Simulation summary

r2SCAN+rVV10 predicts that melt-quenched amorphous B<sub>2</sub>O<sub>3</sub>-SiO<sub>2</sub>-TiO<sub>2</sub> (molar ratio 37:42.5:20.5) (remark: a learned potential made the glass) has a high-frequency dielectric constant of 2.53 and an ε(0) of 5.08.

r2SCAN with HSE06's shift gives melt-quenched amorphous Zr<sub>0.4</sub>La<sub>0.31</sub>Hf<sub>0.29</sub>O<sub>1.68</sub>N<sub>0.11</sub> (remark: a learned potential made the glass) a theoretical Tauc-plot optical bandgap of 4.298 eV and a refractive index at 633 nm of 2.127.

r2SCAN+rVV10 predicts that melt-quenched amorphous HfO<sub>2</sub>-SrO-La<sub>2</sub>O<sub>3</sub>-BaO (molar ratio 53.3:24.4:11.1:11.1) (remark: a learned potential made the glass; this method failed its lab check; its conductivities tend to be low) has a k<sub>AF</sub> (T = 300 K) of 0.667 W/(m K) and an α(300 K) of 0.310 mm²/s.

r2SCAN+rVV10 predicts that melt-quenched amorphous Ta<sub>2</sub>O<sub>5</sub>-Bi<sub>2</sub>O<sub>3</sub>-TiO<sub>2</sub> (molar ratio 66.1:12.5:21.4) (remark: a learned potential made the glass) has a Cahill–Pohl κ<sub>min</sub> at 300 K of 0.76 W/(m K), a high-temperature minimum thermal conductivity (Cahill model) of 0.82 W/(m K), a P-wave velocity V<sub>P</sub> of 4.02 km s⁻¹ and a shear-wave velocity V<sub>S</sub> of 2.22 km s⁻¹.

r2SCAN+rVV10 gives melt-quenched amorphous SiO<sub>2</sub>-Al<sub>2</sub>O<sub>3</sub>-La<sub>2</sub>O<sub>3</sub> (molar ratio 54:25.5:20.4) (remark: a learned potential made the glass; this method failed its lab check; its conductivities tend to be low) a k<sub>AF</sub> (T = 600 K) of 0.898 W/(m K).

r2SCAN+rVV10 gives amorphous Ge49S37Se14 (remark: a learned potential made the glass; this method failed its lab check; its conductivities tend to be low) a k<sub>AF</sub> (T = 300 K) of 0.235 W/(m K) and an α(300 K) of 0.150 mm²/s.

r2SCAN with HSE06's shift predicts that amorphous Hf82Si18 oxide (remark: a learned potential made the glass) has a theoretical Tauc-plot optical bandgap of 5.683 eV and a refractive index at 633 nm of 1.996.

r2SCAN+rVV10 predicts that amorphous Sb41Te31Se28 (remark: a learned potential made the glass; this method failed its lab check; its conductivities tend to be low) has a k<sub>AF</sub> (T = 100 K) of 0.163 W/(m K), a k<sub>AF</sub> (T = 150 K) of 0.171 W/(m K), a k<sub>AF</sub> (T = 200 K) of 0.174 W/(m K), a k<sub>AF</sub> (T = 250 K) of 0.176 W/(m K), a k<sub>AF</sub> (T = 400 K) of 0.178 W/(m K) and a k<sub>AF</sub> (T = 500 K) of 0.178 W/(m K).